DFT results

GaBeLiAs2 (space group No. 115) | DFT (r2SCAN) | enthalpy of formation -0.49 eV per atom
MoW4 (space group No. 87) | DFT (r2SCAN) | mean atomic volume 15.8 Å3/atom
DyMgB5O10 (space group P21/c) | DFT (r2SCAN) | bulk modulus 161 GPa
BaTa2O6 (space group P4/mmm), (201) surface | DFT (r2SCAN) | surface energy per unit area 0.99 J/m^2
VHfP (space group No. 62), (112) facet | DFT (r2SCAN) | electron work function 3.94 eV
TaTi3C4 (space group No. 221), (100) facet | DFT (r2SCAN) | surface energy per unit area 1.75 J/m^2
Ti10Pb4Sr11O35 (space group No. 79) | DFT (r2SCAN) | density 6.02 g/cm³ | energy relative to competing phases 48 meV per atom | crystal binding energy relative to isolated atoms 6.05 eV per atom
BeCuTe2 (space group No. 122) | optB86b-vdW | mean atomic volume 23.7 Å3/atom